Computed values

We ran PBEsol on H interstitial solute at the Sigma 5 (210) symmetric tilt grain boundary with tilt axis [001] in CsCl-type NiAl (one solute atom per 0.73 nm²) (remark: not checked against measurements) and found that its segregation energy from an interstitial site in bulk NiAl (negative if bound) (most stable site) is -0.66 eV.

When NiAl(110) / cubic 3C-SiC(111) (Si-terminated) coincidence interface containing interstitial O (one solute atom per 1.16 nm², matched at 10:14 surface cells, rotated by 10.9°, SiC strained by 1.4% and -0.6%) is calculated with PBEsol (remark: not checked against measurements; an idealized interface, with no sites tried inside the SiC), the segregation energy from an interstitial site in bulk NiAl (negative if bound) (most stable site) is -3.00 eV.

We ran RPBE on interstitial O at the coincidence interface of NiAl(110) with bcc Ta(110) (one solute atom per 0.70 nm², matched at 2:3 surface cells, rotated by 0°, Ta strained by 0.1% and 0.1%) (remark: not checked against measurements; an idealized interface, with no sites tried inside the Ta) and found that its segregation energy from an interstitial site in bulk NiAl (negative if bound) (most stable site) is -3.40 eV.

When interstitial O at the coincidence interface of NiAl(110) with two sheets of graphene (one solute atom per 1.04 nm², matched at 9:20 surface cells, rotated by 30°, graphene strained by 0.8% and -1.2%) is calculated with r²SCAN+rVV10 (remark: not checked against measurements; an idealized interface, with no sites tried inside the graphene), the segregation energy from an interstitial site in bulk NiAl (negative if bound) (most stable site) is -2.62 eV.